Crystal, System, Theory, Remark, Local cation–anion polar displacement normal to the interface at cation plane 7 [Å], Local cation–anion polar displacement normal to the interface at cation plane 8 [Å]
shorted capacitor of wurtzite Al0.67Sc0.33N (0001) on Ti-ended TiN(111) and under Al(111), "8 cation planes thick, ordered alloy with zigzag chains of the rarer cation, rock-salt TiN and fcc Al strained to fit the film, abrupt single-domain model, polarized away from the top interface, planes counted from the interface that the polarization points away from", r²SCAN+rVV10, not checked against measurements; the bottom electrode is strained by up to 5.6%; an electrode reconstructed, 0.52, 0.55